Calculated properties

crystal & system & theory & remark & square-wire resistivity at 295 K (5 nm wide) [μΩ cm] & square-wire resistivity at 295 K (10 nm wide) [μΩ cm] & square-wire resistivity at 295 K (20 nm wide) [μΩ cm] \\
\hline
C15 ScAl$_{2}$ & (110) single crystal, in-plane transport perpendicular to [1-10], fully diffuse surface scattering (p = 0) & r2SCAN + a Boltzmann size-effect model & not checked against measurements; its bulk resistivity comes from a calculation that missed its lab check & 41.0 & 28.7 & 22.2 \\